First-principles data

Crystal  Case  Theory  Remark  Result
oxygen vacancy (V_O) close to the interface between amorphous Al2O3 and amorphous InGaZn4O7  d = 5.2 Å from interface 1 into a-Al2O3, local coordination 3 × Al, E_F = E_V (a-InGaZn4O7), μ ref. O2 molecule  HISS  one site in one model; a nearby site is lower; a lower state of another sort isn't counted; includes a wider rearrangement of the stack; not converged with the cell's size; a lower structure may be missing; not checked against measurements  E^f (q = +2) -2.38 eV
near-interface O vacancy with N incorporated in an amorphous Al2O3/bixbyite In2O3(001) stack  site in bixbyite In2O3, depth 2.4 Å, origin at interface 1  r2SCAN meta-GGA  one site in one model; not checked against measurements  energy required to remove the N atom to a free neutral atom at fixed defect charge +2 1.39 eV; energy required to remove the N atom to a free neutral atom at fixed defect charge +1 2.52 eV; energy required to remove the N atom to a free neutral atom at fixed defect charge 0 3.97 eV; binding energy relative to an isolated N atom (positive when bound) with the Fermi level at the valence band maximum of bixbyite In2O3 2.23 eV; energy released on binding a free N atom with the Fermi level in the middle of the band gap of bixbyite In2O3 1.71 eV; binding energy relative to an isolated N atom with the Fermi level at the conduction band minimum of bixbyite In2O3 (positive = bound) 3.88 eV
the gas-phase ion-pair formation e⁻ + Hmmp → (CH3)2COH⁺ + CH2OMe⁻ (rearranged) + e⁻  parent molecule: 1-methoxy-2-methyl-2-propanol  ωB97M-V//ωB97X-D3(BJ)  not checked against measurements  thermodynamic threshold (T = 0 K) 7.80 eV
second intermediate in the aqueous cleavage of the Ge-Ge bond of GeF3-GeH3 (a cluster model of germanium) by F⁻  3 further explicit waters, etchant at 1 mol/L, associative path; at this point: adduct  ωB97M-V/SMD//B3LYP-D4  -  Wiberg bond order between the central Ge and the leaving Ge 0.88; IAO charge on the central Ge atom 1.49 e; leaving Ge atom charge (IAO) 0.20 e; Wiberg bond order (WBO) of the new germanium–oxygen bond 0.30